## Li2Mg3Si2 (R3m)
r²SCANh results
total magnetic moment per atom: 0.00 μ_B/atom

## Y<sub>3</sub>Sc<sub>2</sub>Al<sub>3</sub>O<sub>12</sub> (No. 230)
r²SCAN+rVV10 results
total magnetic moment per atom: 0.00 μ_B/atom

## Sr<sub>3</sub>Ga<sub>2</sub>O<sub>6</sub> (No. 148)
r²SCANh results
total magnetic moment per atom: 0.00 μ_B/atom

## Sc<sub>3</sub>CoC<sub>4</sub> (No. 71)
r²SCAN+rVV10 results
total magnetic moment per atom: 0.00 μ_B/atom